First-principles data

Task: estimate the DFT-PBEsol result for orthorhombic CdHg3Se4 (space group No. 31).
Answer: formation energy from the elements -0.28 eV/atom

Q: What does MS0 give for Hf replacing Y in tetragonal YZr4Ru5 (space group No. 123) (1 out of 4)?
A: The mean density of states in a window of roughly ±0.4 eV centred on EF is 0.259 states/eV per atom.

Task: estimate the DFT-PBEsol result for a neutral Sb vacancy (site 1 of 3) in trigonal B6P2AsSb3 (space group No. 156) (48-site supercell, all Δμ = 0 relative to the elemental phases).
Answer: formation energy E_f 4.66 eV

Q: What does DFT-PBEsol give for hexagonal ErCuPb (space group No. 186)?
A: The V/N is 21.9 Å^3/atom.

Task: estimate the r²SCAN+D3(BJ)-ATM result for the (010) orthorhombic GaAlAsSb surface (space group No. 25) (10.5 Å thick film).
Answer: E_surf 0.77 J m-2

Q: What does r²SCAN+rVV10 give for O replacing N (site 2 of 4) in tetragonal Ta2WMo3N4 (space group No. 99) (1 out of 16)?
A: The ΔE_sub is -0.69 eV.

Q: What does HISS give for the (100) monoclinic Li2MnTeO6 surface (space group No. 5) (4.7 Å thick film)?
A: The VBM depth below vacuum is 7.82 eV.

Task: estimate the DFT-PBEsol result for rhombohedral NaCa3Ta4N8 (space group No. 166).
Answer: V/N 11.8 Å^3/atom

Task: estimate the HISS result for the (11-20) rhombohedral InGa3P3As surface (space group No. 160) (5.9 Å thick film).
Answer: calculated minimum direct band gap 1.412 eV

Task: estimate the DFT-r2SCAN result for the (110) tetragonal Ti2Fe surface (space group No. 139) (10.4 Å thick film).
Answer: E_surf 2.12 J m-2

Task: estimate the DFT-r2SCAN result for the (100) monoclinic Ti2Nb3N5 surface (space group No. 12) (10.2 Å thick film).
Answer: E_surf 1.68 J m-2

Task: estimate the DFT-PBEsol result for neutral Ta on the Mn site (6-fold site) in rhombohedral Mn2InTaO6 (space group No. 146) (40-site supercell, all Δμ = 0 relative to the elemental phases).
Answer: formation energy E_f 0.40 eV